Simulation summary

interstitial B in the subsurface region of the Si/Ti-terminated C54 TiSi2(131) surface, axes a < b < c, 1.4 B atoms/nm², most stable site 2.15 to 4.3 Å deep / rev-vdW-DF2 (remark: this method missed its lab check on pure metals) / absorption energy (B taken from gaseous BH3 minus 3/2 H2, negative if exothermic): -0.53 eV / energy relative to B on the surface: 0.29 eV